Computed values

When PdPtHgTe3 (C2/m) is calculated with WC (remark: doubtful: it includes the strain energy of another functional's geometry), the energy of mixing from Pt2HgTe3 and Pd2HgTe3 in the P-3m1 structure is 2.785 meV/atom.